Simulation summary

Task: estimate the r2SCAN+rVV10 result for I4/mmm NbPd3(001) on P4/mmm SrNb4O6(001).
Answer: separation work 1.76 J m-2, shortest interatomic distance across the interface 2.13 angstrom and ΔΦ (NbPd3 relative to SrNb4O6) 3.16 eV

Task: estimate the r2SCAN+rVV10 result for a bcc V(111)/hexagonal Ru(0001) junction.
Answer: separation work 5.51 J m-2, shortest interatomic distance across the interface 2.38 angstrom and ΔΦ (V relative to Ru) -1.45 eV